Simulation summary

At the r2SCAN meta-GGA level, boron replacing carbon (BC) (next to 3 Mo and 1 Ta) in TaMoSiC3 (P3m1, no. 156) (substitution level 1/12) shows a substitution energy of 0.60 eV.
At the DFT (PBEsol) level, phosphorus replacing selenium (PSe) in Be4SeTe3 (P-4m2, no. 115) (substitution level 1/8) (remark: doubtful) shows a substitution energy of 1.70 eV.
According to r2SCAN meta-GGA, copper replacing iridium (CuIr) in MoIr3 (P63/mmc, no. 194) (substitution level 1/18) has a substitution energy of 1.05 eV.
At the DFT-LDA level, Ag substituting for Mg in hcp Mg (P63/mmc) (1 in 36) (remark: doubtful: it includes the strain energy of another functional's geometry) shows a substitution energy of -0.26 eV.
According to r2SCAN+rVV10, gold replacing lead (AuPb) (site 7 of 7) in Pb7S4Se3 (Cm, no. 8) (substitution level 1/21) (remark: doubtful: it includes the strain energy of another functional's geometry) has a substitution energy of 2.34 eV.
At the HSE06 hybrid DFT level, iron replacing rhodium (FeRh) in Hf2RhAl3 (R-3m, no. 166) (substitution level 1/4) shows a substitution energy of 2.08 eV.
According to MS-PBEl, indium replacing tin (InSn) in CaMn2SnO6 (R3, no. 146) (substitution level 1/4) (remark: doubtful: it includes the strain energy of another functional's geometry) has a substitution energy of 0.46 eV.
At the r2SCAN+rVV10 level, Ga substituting for Pb in PbB4O7 (Pmn21) (1 in 4) shows a substitution energy of 1.71 eV.